Crystal; Space group; System; Theory; Onset of strong absorption (10 per μm) [eV]; Reflectance at 589 nm [%]; Refractive index at 589 nm; Extinction coefficient at 589 nm; Refractive index at 193 nm; Extinction coefficient at 193 nm; experiment
BiF3; Cmcm; -; HLE17; 6.418; 7.725; 1.770; 0.000; 2.753; 0.146; BiF3 (phase not stated): refractive index 1.64 (at 10000 nm)
rhombohedral LaAlO3; R-3c; +4.5% shear strain between [0001] and [11-20]; SCAN; 5.481; 12.71; 2.108; 0.000; 2.602; 0.893; unstrained LaAlO3 (R-3c): refractive index 2 (single crystal, at 611 nm)
Cu2F4O2Ru; C2/m, No. 12; -; PBEsol; 0.792; 71.88; 0.350; 1.775; 1.618; 0.317; -
SiO2; P6322; -1.6% uniaxial strain along [11-20]; TASK; 10.84; 2.442; 1.370; 0.000; 1.426; 0.000; unstrained SiO2 (amorphous, fused quartz): refractive index 1.46 (visible)
F6GeMg; P-31c, No. 163; lattice fixed to that of MgTiF6; r2SCAN; 7.626; 2.769; 1.399; 0.000; 1.516; 0.000; -
BiNbO4; Cmcm, No. 63; -; r2SCAN; 4.054; 14.49; 2.229; 0.000; 2.350; 1.171; -
NbO6Pb2Y; C2/m, No. 12; lattice fixed to that of Pb2LaNbO6; r2SCAN; 3.707; 19.10; 2.553; 0.000; 1.996; 1.505; -
Pb5Ge3O8; I4mm; -; r2SCAN; 2.850; 24.50; 2.954; 0.127; 1.697; 1.482; -
BaO4Ru; I41/amd, No. 141; lattice fixed to that of CaRuO4; r2SCAN; 3.559; 15.72; 2.281; 0.246; 1.917; 1.478; -
CdO6Si2Zn; P3m1, No. 156; -; B3LYP; 4.557; 11.33; 2.014; 0.041; 1.966; 0.435; -
MgV2O6; C2/m; -; MVS; 3.489; 15.07; 2.269; 0.000; 1.852; 1.243; -
Ba2Bi2O5; P21/c, No. 14; -; PBEsol; 2.979; 20.86; 2.681; 0.032; 1.824; 1.458; -
MgNb2O5; Cmcm, No. 63; -; MS2; 0.896; 21.34; 2.411; 0.791; 2.001; 1.024; -
Ag2AsF5O; Imm2, No. 44; (001) biaxial strain, ε = -2%; PBEsol; 5.083; 7.197; 1.728; 0.080; 1.882; 0.430; -
C4HfSi2Zr; P3m1, No. 156; (0001) biaxial strain, ε = +1.5%; ωB97X; 6.009; 18.81; 2.531; 0.000; 3.491; 1.497; -
As2Ga5Sb3; C2, No. 5; -; r2SCAN; 1.770; 46.20; 4.531; 1.759; 0.956; 2.492; -